Crystal & Symmetry & Method & Remark & Volume [Å³ per atom] \\
\hline
ZrVI₆ & #162 & PET-OMat-S+D3(BJ) (machine-learned potential) & not the ground state & 35.8 \\